DFT results

When a vacant sulfur site (Va_{S}) in KLaSiS4 (space group P21/m) (defect at 4f (0.5, 0.0, 0.23), synthesis conditions under which it forms most readily) is calculated with r2SCAN+rVV10 with HSE06 band edges (remark: further charges may be stable; The perfect crystal gains by a distortion that a defect or a carrier set off in another calculation, so it is probably unstable at 0 K, and these numbers are for the undistorted form), the defect formation enthalpy with the Fermi energy at midgap is 1.35 eV.
When the (110) surface of Mn2TiO4 (space group P4322) (ending in half a plane of Mn over O, from the bulk band edges) is calculated with r2SCAN+U, the E_vac − E_VBM is 4.55 eV.
When TlGa2PaCl8 (space group P2/m) is calculated with r2SCAN+rVV10, the theoretical 1L band gap is 1.18 eV, the theoretical monolayer direct band gap is 1.18 eV and the theoretical monolayer band gap with spin-orbit coupling is 1.03 eV.
We ran r2SCAN meta-GGA on a dilute Si solute in TiSb2 (space group I4/mcm) (remark: it replaces Sb) and found that its enthalpy of dissolution per solute atom at saturation is 1.11 eV and its ΔV on adding the solute is -8.4 Å³ per solute atom.
We ran r2SCAN meta-GGA on a configurationally random alloy of Sc1.25Lu0.75O3 (space group Ia-3) and found that its formation enthalpy is -3.84 eV per atom.
We ran r2SCAN meta-GGA on a neutral vacant iridium site (Va_{Ir}) in Ru7IrO16 (space group Immm) (Ir-rich conditions) and found that its formation energy without structural relaxation is 5.45 eV and its change in net magnetic moment is 1.1 μB.
We ran r2SCAN with HSE06 band edges on interstitial O in Sn(SO3)2 (space group P21/c) (in the growth that favours it most) (remark: further charges may be stable) and found that its defect formation enthalpy with the Fermi energy at midgap is 0.05 eV.
We ran HSE06 hybrid DFT on a mercury antisite on the copper site (Hg_{Cu}) in stannite Cu2HgSnS4 and found that its (+/0) charge transition level above the VBM is 0.69 eV and its (+/0) charge transition level below the CBM is 0.00 eV.
We ran HSE06 hybrid DFT on Ca vacancy in Sr5CaAl2O8F2 (space group Fmm2) and found that its (+/-) charge transition level above the VBM is 0.62 eV, its (+/-) charge transition level below the CBM is 5.37 eV, its (-/2-) charge transition level above the VBM is 0.84 eV and its (-/2-) charge transition level below the CBM is 5.16 eV.
When the (0 1 0) facet of Np (space group Pnma) (top layer Np, then Np) is calculated with r2SCAN meta-GGA, the electron work function is 3.60 eV.
When the (1 0 0) facet of monoclinic ZnAs2 (top layer ZnAs, then 2 As) is calculated with r2SCAN meta-GGA, the mean tensile surface stress (τ11 + τ22)/2 is -0.1 N/m.
We ran r2SCAN meta-GGA on the (11-22) facet of CaAl12Si4O27 (space group P-3) (top layer O (out of 3 O), then half a layer of O, 2 O (out of 3 O) and O) and found that its filled surface-state position with respect to the VB maximum is 1.26 eV, its bulk CBM minus lowest unoccupied surface-state energy is 1.14 eV and its mean tensile surface stress (τ11 + τ22)/2 is 1.8 N/m.
When tin on the bismuth site (Sn_{Bi}) in half-Heusler LaPdBi is calculated with r2SCAN+rVV10 with HSE06 band edges, the (0/-) charge transition level above the VBM is 0.01 eV and the (0/-) charge transition level below the CBM is 0.47 eV.
When a germanium–magnesium defect pair (Ge_{Ga}–Mg_{Ga}) in monoclinic Ga2O3 is calculated with HSE06 hybrid DFT, the defect magnetic moment μ in the q = +1 state is 1 μB and the defect magnetic moment μ in the q = 0 state is 0 μB.
When nitrogen on the oxygen site (N_{O}) in aragonite-type SrCO3 (direct coordinates 0.1 0.25 0.59, Wyckoff symbol 4c) is calculated with r2SCAN with HSE06 band edges (remark: further charges may be stable), the 0–0 transition energy for electron capture starting from charge state 0 is 3.34 eV, the lattice relaxation energy for electron capture by the 0 charge state is 1.29 eV, the average phonon energy for electron capture in charge state 0 is 92 meV, the S (Huang–Rhys, lower bound) for e⁻ capture at q = 0 is 14.0, the classical electron capture barrier for charge state 0 is 0.81 eV and the emission peak energy for radiative electron capture in charge state 0 is 2.05 eV.
When a gallium–phosphorus divacancy (Va_{Ga}–Va_{P}) in zinc-blende GaP is calculated with HSE06 hybrid DFT (remark: the host may rearrange around v_Ga–v_P(-4); v_Ga can rearrange into a lower defect; v_P(-3) can rearrange into a lower defect; v_P can rearrange into a lower defect; a lower state of v_P(-3) may be missing), the Eb (positive if bound) for EF at the CBM is 0.18 eV.
We ran r2SCAN+U on the (10-4) surface of V(CO3)2 (space group P21/c) (ending in O over O and O) and found that its sphere-integrated magnetic moment of the topmost vanadium atoms is 0.01 μB.
When a vacant zinc site (Va_{Zn}) in YZnAsO (space group P4/nmm) is calculated with HSE06 hybrid DFT (remark: further charges may be stable), the (0/2-) charge transition level above the VBM is 0.11 eV and the (0/2-) charge transition level below the CBM is 1.69 eV.
We ran r2SCAN meta-GGA on the (0001) facet of CaMg2Ag2Sn2 (space group R-3m) (top layer Sn, then Ag) and found that its electron work function is 4.98 eV.
We ran HSE06 hybrid DFT on Bi on Si's site next to interstitial N in diamond cubic Si (space group Fd-3m) and found that its Eb (positive if bound) for EF at the VBM is 0.16 eV, its Eb (positive if bound) for EF at midgap is 0.72 eV, its Eb (positive if bound) for EF at the CBM is 0.97 eV and its Eb (positive if bound) for neutral defects is 1.25 eV.
We ran HSE06 hybrid DFT on the (110) surface of Ca3Ga2P4 (space group C2/c) (ending in Ca over P, from the bulk band edges) and found that its E_vac − E_CBM is 1.82 eV.
We ran HSE06 hybrid DFT on a silicon antisite on the copper site (Si_{Cu}) in Tb3CuSiSe7 (space group P63) (remark: 4f levels left out) and found that its (3+/2+) charge transition level above the VBM is 0.38 eV, its (3+/2+) charge transition level below the CBM is 1.97 eV, its (2+/+) charge transition level above the VBM is 0.94 eV and its (2+/+) charge transition level below the CBM is 1.41 eV.
When the (0 0 1) facet of Sr2Mn3As2O2 (space group I4/mmm) (top layer Sr, then MnO2) is calculated with r2SCAN meta-GGA, the electron work function is 2.81 eV.
We ran r2SCAN with HSE06 band edges on a phosphorus antisite on the selenium site (P_{Se}) in HgGa4P4Se (space group R3m) (defect formation energy minimized over growth conditions) and found that its defect formation enthalpy with the Fermi energy at midgap is 0.38 eV.